HSEsol run on alpha-Sn (space group Fd-3m), Al substituting for Sn, 12.5% Al finished: near-Fermi-level density of states (DOS, window half-width ≈ 0.4 eV) = 0.339 states/eV per atom
r2SCAN+SOC run on ScZrSnC (space group P-3m1), Nb substituting for Sc, 1 in 8 (remark: doubtful: the average over energy may be far from the value at the Fermi level itself, and can even change the other way) finished: near-Fermi-level density of states (DOS, window half-width ≈ 0.4 eV) = 0.391 states/eV per atom